Computed values

Compound  Symmetry  System  Theory  Remark  Result
rhombohedral Mg4Rh3Ni  #166  neutral Rh antisite on the Ni site (Rh(Ni)), 32-atom simulation cell, with respect to the elemental phases  r2SCAN+rVV10  -  E_f -0.5 eV
tetragonal Sc2Rh5P2  #123  -  DFT-LDA  -  D(E) averaged from about 0.4 eV below to about 0.4 eV above E_F 0.528 states/eV per atom
Hf4Fe  -  (100) slab, with a thickness of about 12 Å  v2-sregTM  -  net magnetic moment μ 0.0 μB/atom
monoclinic In6GaSn2(100)  #12  12.4 Å thick film  optB88-vdW  -  E_vac − E_F 4.2 eV
NiAuTe4  P2/m  neutral Te vacancy (4-fold site), 24-atom cell, from the pure elements  r2SCAN meta-GGA  -  E_f 0.6 eV
MgAl2Se4  R-3m  sheet, 1 layer  r2SCAN+D4  -  IP 5.2 eV
cubic NbMnFeAl(110)  #216  8.3 Å thick film  SevenNet-0 (machine-learned potential)  -  surface energy 1.9 J/m^2
tetragonal YNi3Si3  #139  -  r2SCAN+rVV10  -  D(E) averaged from about 0.4 eV below to about 0.4 eV above E_F 0.349 states/eV per atom
trigonal Zn2Al7  #162  Ni at the Zn position (Ni(Zn)), site fraction 1/6  DFT-LDA  doubtful  D(E) averaged from about 0.4 eV below to about 0.4 eV above E_F 0.344 states/eV per atom
tetragonal Al2SiS(110)  #122  7.8 Å thick film  HSE06 hybrid DFT  -  electron affinity 4.2 eV
Pb4SnSSe4  R3m  (11-20) surface, 4.3 Å film  rev-vdW-DF2  -  electron affinity 3.5 eV
TaPt8  I4/mmm  (001) surface, 7.8 Å film  SG4  -  D(E) averaged from about 0.2 eV below to about 0.2 eV above E_F 1.077 states/eV per atom
trigonal Zr6RuTe2  #157  neutral Te self-interstitial (Te(i)), 27-site supercell  r2SCAN meta-GGA  -  D(E) averaged from about 0.4 eV below to about 0.4 eV above E_F 0.670 states/eV per atom
tetragonal Mn3Fe3Ni4  #123  -  PET-OMat-S (machine-learned potential)  -  formation energy from the elements 0.0 eV/atom
monoclinic lithium triniobate  #8  Na at the Li position (Na(Li)), site fraction 1/4  r2SCAN+rVV10  doubtful: it includes the strain energy of another functional's geometry  substitution energy E_sub 0.5 eV
tetragonal LaYAl2(110)  #123  5.2 Å thick film  DFT-LDA  doubtful: it includes the strain energy of another functional's geometry  surface energy 1.2 J/m^2
MnBiO4  I41/amd  (110) surface, 10.2 Å film  r2SCAN+rVV10  -  E_vac − E_F 6.0 eV
rhombohedral Hf6ZrCN6  #160  neutral C antisite on the N site (C(N)) (site 2 of 6), 56-atom simulation cell, with respect to the elemental phases  r2SCAN meta-GGA  -  E_f 1.0 eV
thortveitite-type indium germanate  -  Re at the Ge position (Re(Ge)), site fraction 1/8  r2SCAN meta-GGA  doubtful: the moment doesn't fit the electron count, so bands are partly filled on this k-mesh  total magnetic moment per cell 2.215 Bohr magnetons; largest atomic spin magnetic moment 0.939 Bohr magnetons
ZnAlNO  Pca21  -  HSE06 hybrid DFT  -  calculated band-gap energy 3.6 eV
orthorhombic WCoPt(110)  #44  10.9 Å thick film  DFT (PBEsol)  -  D(E) averaged from about 0.2 eV below to about 0.2 eV above E_F 0.936 states/eV per atom
monoclinic CrPtNi3(010)  #12  3.6 Å thick film  HSE06 hybrid DFT  -  calculated band-gap energy 0.0 eV
monoclinic TiCu7Al5  #5  Zn at the Al position (Zn(Al)) (next to 6 Cu), site fraction 1/10  DFT (PBEsol)  -  substitution energy E_sub 0.5 eV
tetragonal trinickel silicide  #139  -  HSE06 hybrid DFT  -  D(E) averaged from about 0.2 eV below to about 0.2 eV above E_F 0.521 states/eV per atom
tetragonal Sc3Ir2Cu  #123  -  HSE06 hybrid DFT  -  calculated band-gap energy 0.0 eV
Ag2PdF4  -  (010) slab, ~9 Å thick, indexed on the ordered crystal's axes, outermost F replaced by Cl  BLYP  -  IP 5.6 eV
tetragonal CaMgIn  #129  -  HISS  doubtful  D(E) averaged from about 0.2 eV below to about 0.2 eV above E_F 0.325 states/eV per atom
monoclinic Hf2Ni2Zn3(100)  #12  12.3 Å thick film  DFT-LDA  doubtful: it includes the strain energy of another functional's geometry  surface energy 2.6 J/m^2
monoclinic ordered Rb0.5Na0.5PbSb  #8  -  DFT (PBEsol)  -  incompressibility 21 GPa
trigonal La3NiAl5  #157  -  AM05  -  D(E) averaged from about 0.4 eV below to about 0.4 eV above E_F 0.686 states/eV per atom
tetragonal VW2Si6(110)  #139  4.5 Å thick film  r2SCAN+SOC  -  D(E) averaged from about 0.2 eV below to about 0.2 eV above E_F 0.733 states/eV per atom
hexagonal Y5Ge3  #193  Sc at the Ge position (Sc(Ge)), 16.7% Sc substitution  r2SCAN meta-GGA  -  lattice constant a 8.624 Å; lattice parameter c 6.394 Å; per-atom volume change ΔV/V_0 3.034 %